First-principles data

PBEsol ΔSCF on r2SCAN+rVV10 geometries gives a surface Ti atom (bonded to 8 Si, and to F of the adsorbate; 2.1 Å below the adsorbate-free surface's top heavy atom) beside intact adsorbed MoF6 on bare C54-TiSi2(001) (coverage 0.64 per nm²) (remark: its lab check passed, but had no case like this; the thin slab distorts; the surface is metastable, as it has a lower form; partly dissociated, with a bond stretched by over 18%; its calibration, in a metal, may not carry over; at best metastable, as a reacted form is lower; a bond of the surface opens) a BE(Ti 2p3/2) relative to the Fermi edge with single-line experimental calibration of 453.93 eV.